DFT results

a-InGaZnO4 at a low density of 5.24 g/cm³, O atom (bonded to 3 In and 1 Zn; 2.75 Å from the defect) at an O vacancy holding two H (charge +2; as one H on metal and a hydroxyl; the missing O was bonded to 2 In and 2 Zn; nearest metals Zn at 1.9 Å, Zn at 2.0 Å, In at 2.3 Å, In at 2.7 Å and Ga at 3.5 Å)
functional: DFT (r2SCAN)
remark: such values missed their lab check; a learned potential made the glass
C_Q (e²qQ/h) of ¹⁷O: 3.30 MHz
asymmetry parameter of the nuclear quadrupole interaction: 0.33